Computed values

The reaction O-H* + Ru(PhEt)(Et-chd) → O-Ru(Et-chd)(PhEt·H)* (Ru(PhEt)(Et-chd) = (1-ethyl-1,4-cyclohexadiene)(ethylbenzene)ruthenium) on amorphous MoO3 with 4.1 OH per nm² (a model of molybdenum's native oxide) (1.46 nm² cell, gas at 10 Pa) was studied in transition-state theory on rev-vdW-DF2//r2SCAN+rVV10 (remark: this method missed its lab check on sticking probabilities; a higher saddle may lie on the way; a lower path may exist; one patch of a glass that a learned potential made; with estimated vibrations), where its log10 of the first-order rate constant for reaction of the adsorbed species, in s⁻¹, at 250 °C equals -2.7.
The reaction O-[C5H10F3Si]* + MoO2Cl2 → O-MoOCl2(O[C5H10F3Si])* at a full inhibitor layer of (dimethylamino)dimethyl(3,3,3-trifluoropropyl)silane (bound by SiMe2(C2H4CF3)(NMe2) + H* → SiC5H10F3* + C2H7N; 2.1 per nm²), less one molecule per cell, on amorphous SiO2 with 4.1 OH per nm² (1.45 nm² cell, gas at 10 Pa) was studied in transition-state theory on rev-vdW-DF2//r2SCAN+rVV10 (remark: not checked against measurements; one patch of a glass that a learned potential made; the slab has a lower form; with estimated vibrations), where its log10 of the first-order rate constant for reaction of the adsorbed species, in s⁻¹, at 400 °C equals 0.4.
The reaction [C6H5N]H* + Si2Cl6 → [C6H5N]Si(SiCl3)Cl2* + HCl at a full inhibitor layer of aniline (bound by aniline → C6H6N* + ½ H2; 4.5 per nm²), less one molecule per cell, on bare TiN(100) surface (1.78 nm² supercell, gas pressure 10 Pa) was studied in transition-state theory on optB88-vdW//r2SCAN+rVV10 (remark: not checked against measurements; from a constrained structure, not a true saddle; with estimated vibrations), where its log10 of the first-order rate constant for reaction of the adsorbed species, in s⁻¹, at 400 °C equals 1.0.
The reaction [C6H5S]* + Ru(EtCp)2 → EtCp* + [C6H5S]Ru(EtCp)* (Ru(EtCp)2 = bis(ethylcyclopentadienyl)ruthenium) at a full inhibitor layer of benzenethiol (bound by PhSH → C6H5S* + ½ H2; 1.9 per nm²) on bare Ru(0001) slab (1.57 nm² supercell, gas pressure 10 Pa) was studied in transition-state theory on optB88-vdW//r2SCAN+rVV10 (remark: not checked against measurements; from a constrained structure, not a true saddle; with estimated vibrations), where its log10 of the first-order rate constant for reaction of the adsorbed species, in s⁻¹, at 250 °C equals -20.7.
The reaction O-H* + Hf(NEtMe)4 → O-Hf(NEtMe)3* + HNEtMe (Hf(NEtMe)4 = tetrakis(ethylmethylamido)hafnium) at a full inhibitor layer of bis(dimethylamino)dimethylsilane (bound by SiMe2(NMe2)2 + H* → SiC4H12N* + C2H7N; 1.7 per nm²) on amorphous HfO2 with 6.7 OH/nm² (1.19 nm² supercell, gas pressure 10 Pa) was studied in transition-state theory on ωB97M-V//r2SCAN+rVV10 (remark: not checked against measurements; a surface atom is drawn up, over an unknown barrier; an unconfirmed saddle; one patch of a glass that a learned potential made; with estimated vibrations), where its log10 of the first-order rate constant for reaction of the adsorbed species, in s⁻¹, at 250 °C equals -5.7, its base-10 logarithm of the reverse rate coefficient in s⁻¹ at 250 °C equals 2.1 and its decadic logarithm of the reaction probability per incident molecule at 250 °C equals -15.9.
The reaction Mn(iPr-amd)2 → Mn(iPr-amd)* + iPr-amd* (Mn(iPr-amd)2 = bis(N,N'-diisopropylacetamidinato)manganese) on bare Cu(111) slab (1.48 nm² supercell, gas pressure 10 Pa) was studied in transition-state theory on rev-vdW-DF2//r2SCAN+rVV10 (remark: this method missed its lab check on sticking probabilities; crowded by its periodic images; from a constrained structure, not a true saddle; the adsorbed molecule has a nearly broken bond; with estimated vibrations), where its log10 of the first-order rate constant for reaction of the adsorbed species, in s⁻¹, at 250 °C equals 12.8 and its base-10 logarithm of the per-site forward rate in s⁻¹ at 250 °C, assuming no reverse reaction equals 4.1.
The reaction Hf(NMe2)4 → Hf(NMe2)3* + NMe2* (Hf(NMe2)4 = tetrakis(dimethylamido)hafnium) at a full inhibitor layer of butanethiol (bound by BuSH → C4H9S* + ½ H2; 6.1 per nm²), less one molecule per cell, on bare W(110) slab (1.48 nm² supercell, gas pressure 10 Pa) was studied in transition-state theory on rev-vdW-DF2//r2SCAN+rVV10 (remark: not checked against measurements; from a constrained structure, not a true saddle; the reference layer relaxed to a lower form; with estimated vibrations), where its log10 of the first-order rate constant for reaction of the adsorbed species, in s⁻¹, at 250 °C equals -45.9.
Within transition-state theory on optB88-vdW//r2SCAN+rVV10, the reaction N-H* + Ru(PhEt)(Et-chd) → N-Ru(Et-chd)(PhEt·H)* (Ru(PhEt)(Et-chd) = (1-ethyl-1,4-cyclohexadiene)(ethylbenzene)ruthenium) on a-Si3N4 (F: 4.3 nm⁻², NH: 4.3 nm⁻²) (1.16 nm² supercell, gas pressure 10 Pa) (remark: r2SCAN+rVV10 missed its lab check on sticking probabilities; a higher saddle may lie on the way; a lower path may exist; crowded by its periodic images; its edge-sharing tetrahedra may be unusually reactive; one patch of a glass that a learned potential made; the slab has a lower form; with estimated vibrations) is found to have a log10 of the first-order rate constant for reaction of the adsorbed species, in s⁻¹, at 250 °C of -6.9.
The reaction O-[C4H11Si]* + MoO2Cl2 → O-MoOCl2(O[C4H11Si])* at a full inhibitor layer of butylsilane (bound by SiH3(nBu) + H* → SiC4H11* + H2; 2.7 per nm²), less one molecule per cell, on amorphous Al2O3 with 7.2 OH/nm² (1.11 nm² supercell, gas pressure 10 Pa) was studied in transition-state theory on ωB97M-V//r2SCAN+rVV10 (remark: not checked against measurements; an unconfirmed saddle; one patch of a glass that a learned potential made; the slab has a lower form; the top may be a constrained point on the way into the layer; with estimated vibrations), where its log10 of the first-order rate constant for reaction of the adsorbed species, in s⁻¹, at 400 °C equals 7.1.
Within transition-state theory on HSE06-D3(BJ)//r2SCAN+rVV10, the reaction Si-H* + Ru(EtCp)2 → Si-Ru(EtCp)* + EtCpH (Ru(EtCp)2 = bis(ethylcyclopentadienyl)ruthenium) on Si0.5Ge0.5(100)-(2×1), with one H on each dimer atom (1.22 nm² cell, gas at 10 Pa) (remark: r2SCAN+rVV10 missed its lab check on sticking probabilities; a lower path may exist; one random arrangement of the alloy; with estimated vibrations) is found to have a log10 of the first-order rate constant for reaction of the adsorbed species, in s⁻¹, at 250 °C of -3.3.